Computed values

[PBEsol+DMFT] trigonal VW₄CN₄ (space group P3m1, No. 156), substitutional phosphorus on the nitrogen site (site 4 of 4), 1 in every 16 substituted: largest long-lived d-shell local moment in the paramagnetic state = 0.131 μ_B, largest instantaneous d-electron local moment = 1.714 μ_B
[DFT-PBEsol] orthorhombic Ca₅Ir₃S₄O₈ (space group Amm2, No. 38) (remark: doubtful): D(E) averaged from about 0.4 eV below to about 0.4 eV above EF = 0.557 states/eV per atom, largest single-site spin moment (m_max) = 0.241 μ_B
[DFT-r2SCAN] monoclinic Au₃Ag₂In₃ (space group C2/m, No. 12), substitutional magnesium on the indium site (next to 4 Ag and 6 Au), 1 in every 9 substituted: lattice constant a = 9.338 Å, unit-cell parameter b = 3.711 Å, c = 9.309 Å, avg. dopant–NN distance (10 neighbors) = 2.899 Å, volume change per atom = -1.631 %
[DFT (LDA)] triclinic CrZnSF₅ (space group P1, No. 1), neutral chromium-on-zinc antisite defect (3-fold site), 32-atom host supercell: net magnetic moment of the simulation cell (spin only) = 14 μ_B, largest single-site spin moment (m_max) = 3.093 μ_B